{"formula": "BaMnPbBi", "sg": "Imm2", "case": "+2.4% uniaxial strain along [001]", "xc": "DFT (PBE)", "unit-cell edge length a [Å]": 4.524, "b [Å]": 4.617, "unit cell dimension c [Å]": 25.49, "density ρ [g/cc]": 7.590, "mean nearest-neighbor separation [Å]": 3.126, "shortest Ba–neighbor distance in the first coordination shell [Å]": 3.575}